reaction Rh(MeCp)(chd)* → Rh(cyclo[CH2CHCHCHCHCH])(MeCp)* + H* on Rh(111), chd: 1,3-cyclohexadiene / harmonic transition-state theory on rev-vdW-DF2 (remark: this method missed its lab check on barriers; an adsorbate's ring lies on the surface, and has nearly left its metal) / log10 of the backward rate constant in s⁻¹ (300 °C, per site at unit coverages): -13.0
CF$_{2}$CCHC(CF$_{2}$)O* dissociating to CFCCHC(CF$_{2}$)O* + F* on Al/Cu-terminated θ-CuAl$_{2}$(101) / harmonic transition-state theory on RPBE//rev-vdW-DF2 (remark: the surface itself rearranges) / log10 of the backward rate constant in s⁻¹ (300 °C, per site at unit coverages): -3.9
reaction NH* → H* + N* on Al/Co-terminated CoAl(110) precovered with 6.6 Al(CH3) per nm², surface cell area 0.91 nm² / harmonic transition-state theory on RPBE//rev-vdW-DF2 (remark: the barrier may be too high, as the path starts above the reactants' lowest state; the layer rearranges into a higher form than its reference, and a lower one may exist) / log10 of the backward rate constant in s⁻¹ (300 °C, per site at unit coverages): -1.1
Si$_{2}$H$_{6}$* → SiH$_{3}$SiH$_{2}$* + H* on Mo(321) already carrying 10.8 × 10¹⁴ F adatoms/cm², surface cell area 1.11 nm² / harmonic transition-state theory on optB88-vdW//rev-vdW-DF2 (remark: the same calculation in rev-vdW-DF2 missed its lab check on clean surfaces' barriers; an adsorbed state may be short-lived; the saddle is mainly another motion than the bond's breaking) / log10 of the backward rate constant in s⁻¹ (300 °C, per site at unit coverages): 10.6
Si$_{3}$H$_{8}$_ad → SiH$_{3}$SiH$_{2}$_ad + SiH$_{3}$_ad on NiSi(010) (Ni/Si-term., b < a < c) / harmonic transition-state theory on rev-vdW-DF2 (remark: this method missed its lab check on barriers; a pose with a barely broken bond is lower) / log10 of the backward rate constant in s⁻¹ (300 °C, per site at unit coverages): -1.3
the reaction CH3CH2OH* → CH3CH2O* + H* on Ru(0001) precovered with 2.0 CH2CHCHCH2 per nm², 1.02 nm² cell / harmonic transition-state theory on RPBE//rev-vdW-DF2 / log10 of the backward rate constant in s⁻¹ (300 °C, per site at unit coverages): 3.9
surface reaction Si$_{2}$H$_{6}$* + F* ⟶ SiH$_{3}$SiH$_{2}$* + HF* over Si-terminated TaSi$_{2}$(10-12) with 15.7 nm⁻² of preadsorbed F, surface cell area 1.53 nm² / harmonic transition-state theory on rev-vdW-DF2 (remark: this method missed its lab check on clean surfaces' barriers; the surface itself rearranges; the layer rearranges into a lower form than its reference; an adsorbed state may be short-lived; the layer has a lower arrangement that the search missed; the search may have missed a lower arrangement of the layer; may include a further rebuilding of the surface) / log10 of the backward rate constant in s⁻¹ (300 °C, per site at unit coverages): -0.2
surface reaction SiH$_{4}$* → SiH$_{3}$* + H* on CsCl-type RuSi (110), Ru/Si-terminated, carrying 8.2 Cl per nm² beforehand, surface cell area 0.97 nm² / harmonic transition-state theory on r2SCAN+rVV10//rev-vdW-DF2 (remark: the same calculation in rev-vdW-DF2 missed its lab check on clean surfaces' barriers; the surface itself rearranges; the layer rearranges into a lower form than its reference; the layer has a lower arrangement that the search missed; the layer rearranges into a higher form than its reference, and a lower one may exist; the search may have missed a lower arrangement of the layer) / log10 of the backward rate constant in s⁻¹ (300 °C, per site at unit coverages): 8.6
the reaction SiH3CH3* → CH3* + SiH3* on Si-terminated tetragonal MoSi2(112) precovered with 16.9 F per nm², 1.24 nm² cell / harmonic transition-state theory on rev-vdW-DF2 (remark: this method missed its lab check on clean surfaces' barriers; the surface itself rearranges; the layer rearranges into a higher form than its reference, and a lower one may exist; the layer has a lower arrangement that the search missed; may include a further rebuilding of the surface) / log10 of the backward rate constant in s⁻¹ (300 °C, per site at unit coverages): -8.6
*N2H4 → *NH2NH + *H on CH2CHCH2*-precovered Ir(111), 2.9 CH2CHCH2* nm⁻², 1.03 nm² surface supercell / harmonic transition-state theory on rev-vdW-DF2 (remark: this method missed its lab check on clean surfaces' barriers; the layer rearranges into a higher form than its reference, and a lower one may exist) / log10 of the backward rate constant in s⁻¹ (300 °C, per site at unit coverages): 4.3
elementary step SiH$_{3}$CH$_{3}$* → SiH$_{2}$CH$_{3}$* + H* over Co/Si-terminated CoSi(100) with 20.5 Co adatoms per nm², surface cell area 1.17 nm² / harmonic transition-state theory on RPBE//rev-vdW-DF2 (remark: an adsorbed state may be short-lived; only an estimate, as no saddle converged; may be too fast, as any rise to the separated fragments isn't counted) / log10 of the backward rate constant in s⁻¹ (300 °C, per site at unit coverages): 5.8
surface reaction Mo(HBr)(NH$_{2}$)Br(ads) → Mo(NH$_{2}$)Br(ads) + HBr(ads) on Mo/N-terminated β-Mo$_{2}$N(001) / harmonic transition-state theory on RPBE//rev-vdW-DF2 (remark: the program warned about an electronic state) / log10 of the backward rate constant in s⁻¹ (300 °C, per site at unit coverages): 11.7